Computed values

| crystal | space group | case | theory | result |
|---|---|---|---|---|
| alpha-Si3N4 | P31c | niobium on the silicon site (Nb_Si) (site 2 of 2), 1 in 24 | DFT (r2SCAN) | unit cell dimension a 7.810 angstrom; c 5.669 angstrom; average bond length at the dopant site (4 nearest neighbors) 1.968 angstrom; lattice volume change on a per-atom basis 2.119 % |
| TiNb5 | C2/m | hafnium on the titanium site (Hf_Ti), 1 in 4 | hybrid DFT (HSE06) | electronic density of states near the Fermi level (within about 0.4 eV) 1.112 states/eV per atom |
| Sc2IrInO8 | Cmmm | - | HISS | electronic density of states near the Fermi level (within about 0.4 eV) 0.020 states/eV per atom |
| NiCu2 | P-3m1 | neutral missing nickel atom (V_Ni), 27-atom cell | PBEsol+DMFT | maximum PM-phase persistent d-shell moment 0.270 Bohr magnetons; max. instantaneous d moment 1.008 Bohr magnetons |